Calculated properties

At the transition-state theory on optB88-vdW//r2SCAN+rVV10 level, the reaction O-[C5H13O2Si]* + Ru(EtCp)2 → O-Ru(EtCp)* + [C5H13O2Si]EtCp (Ru(EtCp)2 = bis(ethylcyclopentadienyl)ruthenium) at a full inhibitor layer of trimethoxy(propyl)silane (bound by Si(nPr)(OMe)3 + H* → SiC5H13O2* + CH4O; 2.8 per nm²) on amorphous SiO2 with 4.1 OH per nm² (1.45 nm² cell, gas at 10 Pa) (remark: not checked against measurements; from a constrained structure, not a true saddle; one patch of a glass that a learned potential made; the slab has a lower form; with estimated vibrations) shows an Arrhenius activation energy referenced to the adsorbed state at 250 °C of 5.57 eV, a common logarithm of the forward reaction rate coefficient (per second, from the adsorbed state) at 250 °C of -42.6 and a log10 of the reaction probability at 250 °C of -53.7.